Simulation summary

compound; space group; system; theory; result
potassium lanthanum niobium oxide (KLa2NbO6); C2/m, No. 12; 600 K; r²SCAN; "50% quantile of the κL-weighted phonon frequency distribution for a 100 nm grain size 60 cm^-1; 90% quantile of the κL-weighted phonon frequency distribution for a 100 nm grain size 316 cm^-1"
ordered Cd0.25Zn0.75Te; P-43m, No. 215; -; r²SCAN; "Frohlich parameter (hole) 0.58; Fröhlich α for electrons 0.26"
LaYCu2O4; P-3m1; -; r²SCAN; "Fröhlich polaron constant α of conduction electrons 2.25; electron polaron stabilization energy 112 meV; electron polaron mass 1.5 m_0; effective longitudinal optical phonon frequency 48 meV"
2H epsilon-GaSe; -; -; r2SCAN+rVV10 and r2SCAN; "maximum TSM electromechanical coupling k² 0.6 %; maximum effective transverse piezoelectric stress constant of a clamped thin film 0.19 C/m²; maximum piezoelectric energy-harvesting figure of merit (FOM) 0.4 GPa"
calcium silver phosphide (CaAgP); Pnma, No. 62; 300 K; r²SCAN; "50% quantile of the κL-weighted phonon frequency distribution for a 100 nm grain size 50 cm^-1; 90% quantile of the κL-weighted phonon frequency distribution for a 100 nm grain size 211 cm^-1"
C3H12NNaO8P2; P-1, No. 2; electron transport; HSE06 + spin-orbit coupling; "thermoelectric power (TEP) at 900 K with doping of 1e+18 per cubic centimetre -655 μV/K; thermoelectric power (TEP) at 900 K with doping of 1e+19 per cubic centimetre -457 μV/K; thermoelectric power (TEP) at 900 K with doping of 1e+20 per cubic centimetre -260 μV/K; thermoelectric power (TEP) at 900 K with doping of 1e+21 per cubic centimetre -72 μV/K"
cesium gold sulfide (CsAuS); Cmcm, No. 63; holes; HSE06 + spin-orbit coupling; "highest power factor normalised by the relaxation time at 300 K 5.9 ×10¹⁰ W/(m K² s); highest power factor normalised by the relaxation time at 600 K 18 ×10¹⁰ W/(m K² s); highest power factor normalised by the relaxation time at 900 K 29 ×10¹⁰ W/(m K² s)"
La2Ir2Cu intermetallic; Immm, No. 71; -; r²SCAN; "plasma energy ħω_p 4.1 eV; Fermi velocity vF (rms) 0.49 ×10⁶ m/s; electronic density of states N(EF) for both spin directions 0.56 per eV per atom; electron–phonon mass-enhancement parameter λ 0.65; transport electron-phonon coupling constant 0.60; λtr-weighted median phonon energy 7.7 meV"